Q: What does r²SCAN shifted to the HSE06 gap give for monoclinic Rb<sub>2</sub>NpO<sub>2</sub>F<sub>4</sub> in C2/m?
A: The photon energy at which the direct absorption coefficient reaches 1 μm⁻¹ is 6.42 eV, the theoretical absorption onset relative to the band gap is 2.21 eV, the photon energy at which the direct absorption coefficient reaches 10 μm⁻¹ is 6.61 eV, the direct optical absorption coefficient α at λ = 589 nm is 0.00 per μm and the ideal solar conversion efficiency of a 0.5 micron thick PV cell without phonon-assisted absorption is 0.0 %.

Q: What does r²SCAN shifted to the HSE06 gap give for orthorhombic LaAuO<sub>3</sub> in Pbcm?
A: The photon energy at which the direct absorption coefficient reaches 1 μm⁻¹ is 3.66 eV, the theoretical absorption onset relative to the band gap is 0.15 eV, the photon energy at which the direct absorption coefficient reaches 10 μm⁻¹ is 4.10 eV, the direct optical absorption coefficient α at λ = 589 nm is 0.00 per μm and the ideal solar conversion efficiency of a 0.5 micron thick PV cell without phonon-assisted absorption is 0.8 %.

Task: estimate the r²SCAN shifted to the HSE06 gap result for KH2PO4 in P21/c.
Answer: photon energy at which the direct absorption coefficient reaches 1 μm⁻¹ 8.16 eV, theoretical absorption onset relative to the band gap 0.85 eV, photon energy at which the direct absorption coefficient reaches 10 μm⁻¹ 9.14 eV, direct optical absorption coefficient α at λ = 589 nm 0.00 per μm and ideal solar conversion efficiency of a 0.5 micron thick PV cell without phonon-assisted absorption 0.0 %

Task: estimate the r²SCAN shifted to the HSE06 gap + SOC result for orthorhombic TlAlCl<sub>4</sub> in Pnma.
Answer: photon energy at which the direct absorption coefficient reaches 1 μm⁻¹ 5.44 eV, theoretical absorption onset relative to the band gap 0.09 eV, photon energy at which the direct absorption coefficient reaches 10 μm⁻¹ 5.64 eV, direct optical absorption coefficient α at λ = 589 nm 0.00 per μm and ideal solar conversion efficiency of a 0.5 micron thick PV cell without phonon-assisted absorption 0.0 %

Task: estimate the r²SCAN+rVV10 shifted to the HSE06 gap result for rhombohedral Ga<sub>2</sub>PaBr<sub>6</sub> in R-3.
Answer: photon energy at which the direct absorption coefficient reaches 1 μm⁻¹ 4.10 eV, theoretical absorption onset relative to the band gap 1.01 eV, photon energy at which the direct absorption coefficient reaches 10 μm⁻¹ 5.33 eV, direct optical absorption coefficient α at λ = 589 nm 0.00 per μm and ideal solar conversion efficiency of a 0.5 micron thick PV cell without phonon-assisted absorption 0.4 %

Task: estimate the r²SCAN+rVV10 shifted to the HSE06 gap result for monoclinic C<sub>8</sub>H<sub>12</sub>MgN<sub>2</sub>O<sub>8</sub> in P2<sub>1</sub>/c.
Answer: photon energy at which the direct absorption coefficient reaches 1 μm⁻¹ 5.93 eV, theoretical absorption onset relative to the band gap 0.22 eV, photon energy at which the direct absorption coefficient reaches 10 μm⁻¹ 6.11 eV, direct optical absorption coefficient α at λ = 589 nm 0.00 per μm and ideal solar conversion efficiency of a 0.5 micron thick PV cell without phonon-assisted absorption 0.0 %

Q: What does r²SCAN shifted to the HSE06 gap give for Sr2YBiO6 in C2/m?
A: The photon energy at which the direct absorption coefficient reaches 1 μm⁻¹ is 4.28 eV, the theoretical absorption onset relative to the band gap is 0.56 eV, the photon energy at which the direct absorption coefficient reaches 10 μm⁻¹ is 4.49 eV, the direct optical absorption coefficient α at λ = 589 nm is 0.00 per μm and the ideal solar conversion efficiency of a 0.5 micron thick PV cell without phonon-assisted absorption is 0.0 %.

Task: estimate the r²SCAN+rVV10 shifted to the HSE06 gap result for monoclinic C<sub>13</sub>H<sub>9</sub>Cu<sub>2</sub>N<sub>3</sub>O<sub>4</sub> in Pc.
Answer: photon energy at which the direct absorption coefficient reaches 1 μm⁻¹ 3.01 eV, theoretical absorption onset relative to the band gap 0.14 eV, photon energy at which the direct absorption coefficient reaches 10 μm⁻¹ 3.33 eV, direct optical absorption coefficient α at λ = 589 nm 0.00 per μm and ideal solar conversion efficiency of a 0.5 micron thick PV cell without phonon-assisted absorption 4.7 %